Simulation summary

According to a fit to the RPA's screening (on r2SCAN's bands), t-lanthanum vanadate has a screening wave vector of 1.35 Å⁻¹.
According to a fit to the RPA's screening (on r2SCAN's bands), ZnMgSiO4 (Imma) has a screening wave vector of 1.50 Å⁻¹.
According to a fit to the RPA's screening (on r2SCAN's bands), silicon carbide (Pnnm) has a screening wave vector of 1.42 Å⁻¹.
At the a fit to the RPA's screening (on r2SCAN's bands) level, BeAgLiSiTe4 (I-4) shows a screening wave vector of 1.16 Å⁻¹.
At the a fit to the RPA's screening (on r2SCAN's bands) level, NaSbTe2 (Fd-3m) shows a screening wave vector of 1.12 Å⁻¹.
At the a fit to the RPA's screening (on r2SCAN's bands) level, alumina (Cmc21) shows a screening wave vector of 1.34 Å⁻¹.
According to a fit to the RPA's screening (on r2SCAN's bands), GaZn2AgSe4 (I-4) has a screening wave vector of 1.21 Å⁻¹.
According to a fit to the RPA's screening (on r2SCAN's bands), Ra2SiO4 (C2/m) has a screening wave vector of 1.38 Å⁻¹.
At the a fit to the RPA's screening (on r2SCAN's bands) level, CaY2O4 (Fd-3m) shows a screening wave vector of 1.37 Å⁻¹.
At the a fit to the RPA's screening (on r2SCAN's bands) level, rutile hafnium oxide shows a screening wave vector of 1.45 Å⁻¹.
At the a fit to the RPA's screening (on r2SCAN's bands) level, beta-boron oxide shows a screening wave vector of 1.57 Å⁻¹.
At the a fit to the RPA's screening (on r2SCAN's bands) level, HgSrO2 (R-3m) shows a screening wave vector of 1.30 Å⁻¹.
At the a fit to the RPA's screening (on r2SCAN's bands) level, HfGa2ZnN4 (Pmn21) shows a screening wave vector of 1.40 Å⁻¹.
At the a fit to the RPA's screening (on r2SCAN's bands) level, CuSrLiSiS4 (Pc) shows a screening wave vector of 1.25 Å⁻¹.
According to a fit to the RPA's screening (on r2SCAN's bands), aluminum sulfide (Pnma) has a screening wave vector of 1.25 Å⁻¹.
According to a fit to the RPA's screening (on r2SCAN's bands), CaMg2P2 (P-3m1) has a screening wave vector of 1.20 Å⁻¹.
At the a fit to the RPA's screening (on r2SCAN's bands) level, KCsAs (P63/mmc) shows a screening wave vector of 1.08 Å⁻¹.
According to a fit to the RPA's screening (on r2SCAN's bands), Hg2GeSe4 (I-4) has a screening wave vector of 1.20 Å⁻¹.
At the a fit to the RPA's screening (on r2SCAN's bands) level, rock-salt PbSe (Fm-3m) shows a screening wave vector of 1.18 Å⁻¹.
According to a fit to the RPA's screening (on r2SCAN's bands), Sb2Te2S (R-3m) has a screening wave vector of 1.18 Å⁻¹.
At the a fit to the RPA's screening (on r2SCAN's bands) level, beryllium selenate (P3121) shows a screening wave vector of 1.41 Å⁻¹.
According to a fit to the RPA's screening (on r2SCAN's bands), Sr3Ti2Si(BO3)6 (P-1) has a screening wave vector of 1.42 Å⁻¹.
At the a fit to the RPA's screening (on r2SCAN's bands) level, CdGeTe2 (P3m1) shows a screening wave vector of 1.16 Å⁻¹.
At the a fit to the RPA's screening (on r2SCAN's bands) level, Ga2PbTe4 (I422) shows a screening wave vector of 1.15 Å⁻¹.